DFT results

- Pt(111)/amorphous ZrO2/Pt(111) stack, Pt atom (bonded to 9 Pt at 2.75 to 2.85 Å and 1 Zr at 2.77 Å; in the electrode's outer plane) in a stack: LAK ΔSCF on r2SCAN geometries (remark: atoms' shifts narrowly missed their lab check; one small model of the interface) ΔEB(Pt 4f) relative to the mean line inside the electrode -0.06 eV
- monoclinic HfO2(010) between Pt(111) electrodes, Pt atom (bonded to 1 O at 2.12 Å and 9 Pt at 2.74 to 2.86 Å; in the electrode's outer plane) in a stack: LAK ΔSCF on r2SCAN geometries (remark: atoms' shifts narrowly missed their lab check; one small model of the interface) ΔEB(Pt 4f) relative to the mean line inside the electrode 0.42 eV
- α-alumina (space group R-3c), Pt at an interstitial site (Pt_i), charge 0, atom: Pt with 3 O at 1.91 to 2.37 Å and 4 Al at 2.20 to 2.43 Å, part of the defect: r2SCAN ΔSCF (remark: such values missed their lab check, which had only other elements) Pt 4f core-level binding energy shift relative to substitutional Pt on the Al site in charge state +1 -4.62 eV, Pt 4f initial-state CLS vs. Pt_Al (q = +1) -5.03 eV, Pt 4f XPS shift due to final-state effects (referenced to platinum substituting for aluminum in the +1 charge state) 0.41 eV
- Pt(111)/amorphous SiO2/Pt(111) stack, Pt atom (bonded to 12 Pt at 2.73 to 2.85 Å; 4.5 Å into the electrode from the electrode's outer plane) in a stack: r2SCAN ΔSCF (remark: atoms' shifts narrowly missed their lab check; one small model of the interface; the stack has a lower, rebuilt form) ΔEB(Pt 4f) relative to the mean line inside the electrode 0.00 eV